r2SCAN+rVV10//rev-vdW-DF2 predicts that the reaction Al(acac)Cl2* → Al(acac)Cl* + Cl* on Al/Cu-terminated θ-CuAl2(101) (acac: acetylacetonate) (remark: the same calculation in rev-vdW-DF2 missed its lab check; no saddle, as the path falls straight to the products; the top lies below the separated reactants or products) has a proposed-path barrier height above the adsorbed initial state of -0.07 eV and a highest energy on the proposed pathway, relative to the vapor-phase reactant of -1.30 eV.
harmonic transition-state theory on rev-vdW-DF2 predicts that the reaction MoO2(acac)2* → MoO2(acac)* + acac* on Mo(321) precovered with 9.0 NH per nm² (1.67 nm² cell, acac: acetylacetonate) (remark: this method missed its lab check on clean surfaces' barriers; the layer rearranges into a higher form than its reference, and a lower one may exist; the barrier may be far too high, as the path may not begin at the reactant's lowest pose; the surface itself rearranges; the search may have missed a lower arrangement of the layer; only an estimate, as no saddle converged; may be too fast, as any rise to the separated fragments isn't counted) has a log10 k_fwd (s⁻¹) at 200 °C of -0.5, a log10 k_fwd (s⁻¹) at 300 °C of 1.9 and a log10 k_fwd (s⁻¹) at 400 °C of 3.6.
harmonic transition-state theory on r2SCAN+rVV10//rev-vdW-DF2 predicts that the reaction SiCH2CHCH2* → CH2CHCH2* + Si* on Ni/Si-terminated NiSi(010) (axes b < a < c) (remark: the same calculation in rev-vdW-DF2 missed its lab check on barriers; the barrier may be too low, as DFT didn't follow the whole path) has a log10 k_fwd (s⁻¹) at 200 °C of 5.7, a log10 k_fwd (s⁻¹) at 300 °C of 7.2, a log10 k_fwd (s⁻¹) at 400 °C of 8.2 and a log10 of the backward rate constant in site⁻¹ s⁻¹ at 300 °C and unit coverages of 5.3.
LC-ωPBE-D3(BJ)/SMD//B3LYP-D4 gives the aqueous cleavage of the Ga-O bond of Ga(OH)2(H2O)-OZn(OH)(H2O)2 (a cluster model of an oxide of In, Ga, Zn or Sn, such as IGZO or ITO) by HF with H3O⁺ (3 further explicit waters, etchant at 1 mol/L, its parts already together, a path on which the metal first binds the new group) (remark: this method missed its lab check; the change with temperature is unreliable; the metal has fewer neighbors than in many solids, so may react far more easily than its film; the metal may hold too few waters; ωB97M-V's barriers on metals are below measured ones; forms with a further bridge, which can be much lower, were left out) a log10 of the reaction rate per bond in 1/s from the Eyring equation at 80 °C with the preassociated etchant complex at 1 M of 5.5.
r2SCAN+rVV10//rev-vdW-DF2 predicts that the reaction Mo(C6H6)2(g) + 2 SiH2I2(g) → MoSi2(s) + 6 C2H2(g) + 2 H2(g) + 4 I(g) (remark: this method missed its lab check, putting depositions too far uphill) has an electronic energy change of the reaction, ΔE of 18.80 eV, a reaction free energy at 200 °C with each gas at 1 bar of 12.20 eV, a reaction free energy at 300 °C with each gas at 1 bar of 10.94 eV and a reaction free energy at 400 °C with each gas at 1 bar of 9.67 eV.
HSE06 on r2SCAN geometries predicts that an O atom (bonded to 3 In and 1 Zn; 3.03 Å from the defect) at an O vacancy holding one H (charge +1; as H on metal; the missing O was bonded to 3 In; nearest metals In at 1.9 Å, In at 2.0 Å, In at 2.1 Å, In at 3.6 Å and In at 3.7 Å) in amorphous InZnO_x (In/Zn = 5/1) (remark: such values missed their lab check; a learned potential made the glass) has a ¹⁷O QCC (C_Q) of 1.28 MHz.
DD-r2SCAN predicts that the In_Ga–Ga_i complex in gallium(III) nitride (GaN) (in its lowest form at each charge) (remark: not checked against measurements) has a trap level E_t − E_v (3+/+) of 2.32 eV, a pressure dependence of the (+3/+1) level above E_V, d(E_T − E_V)/dP of 15 meV/GPa and a pressure coefficient of E_C − ε(+3/+1) of 23 meV/GPa.
r2SCAN+rVV10 predicts that an S vacancy decorated with 2 H atoms in the interfacial region of amorphous Al2O3 on monolayer MoS2 (1.5 Å into the monolayer MoS2 from interface 1) (remark: one site in one model; a broken-symmetry spin state; not checked against measurements) has an E_b relative to 2 free H atoms (positive if bound), at fixed charge q = -1 of 5.38 eV and a binding energy (positive if bound) relative to 2 free H atoms (Fermi level at the CBM of monolayer MoS2) of 5.53 eV.